r2SCAN+D3(BJ) run on PtV2Te6 (C2/m, monoclinic) finished: net spin moment = 0.4 μB/atom
DFT-r2SCAN run on CdZn2Se3 (P3m1, trigonal), Cu(Zn) defect (site 1 of 2), 1 out of 8 finished: ΔE_sub = 1.7 eV
DFT-PBEsol run on InTe (I4/mcm, tetragonal), Gd(In) defect (4-fold site), 1 out of 16 finished: ΔE_sub = -2.1 eV
DFT-r2SCAN run on Sc4Ru3Ga (R-3m, rhombohedral) finished: cell volume per atom = 17 Å^3/atom
HISS run on Rb3ZnH5 (I4/mcm, tetragonal), Sb(Zn) defect, 1 out of 4 (remark: doubtful) finished: calculated maximum gap around the Fermi energy = 1.608 eV
DFT-HSE06 run on Zn2In3 (P4/mbm), (100) surface, 3.6 Å film (remark: doubtful: it includes the strain energy of another functional's geometry) finished: surface formation energy = 0.6 J/m^2
HSE12s run on ScPd6Sn2 (P-62m), (10-10) surface, 19.4 Å film finished: calculated bandgap = 0.0 eV
DFT-PBEsol run on TiCo2P2 (P-3m1, trigonal) finished: ΔH_f = -0.9 eV atom⁻¹
DFT-PBEsol run on In3S4 (I41/amd), Ni substituting for In (6-fold site), 1 in 12 finished: density of states within about 0.4 eV of the Fermi energy = 0.184 states/eV per atom, spin polarization around the Fermi energy = -2.62 %
DFT-r2SCAN run on In8Se, film with its surfaces parallel to the (100) planes, with a thickness of about 11 Å finished: vacuum work function = 4.0 eV
DFT-HSE06 run on AsP5, Sb(P) defect (site 2 of 5) in a sheet, 1 out of 25 (remark: doubtful) finished: conduction band minimum below the vacuum level = 3.8 eV
PBE0 run on Cs2CaCl2I2 (I4/mmm, tetragonal) finished: calculated bandgap = 6.1 eV